{"compound": "amorphous InGaZnO4 of low density (4.75 g/cm³)", "system": "O atom (bonded to 2 Ga; to 3 Ga without the defect; 2.38 Å from the defect) at an O vacancy (charge 0; the missing O was bonded to 1 In and 2 Ga; nearest metals In at 1.6 Å, Ga at 1.6 Å, Ga at 2.5 Å, Ga at 3.3 Å and Ga at 3.6 Å)", "method": "LAK on r2SCAN geometries", "remark": "such values missed their lab check; a learned potential made the glass; includes a lasting rearrangement of the glass", "¹⁷O quadrupolar coupling constant C_Q [MHz]": 4.56}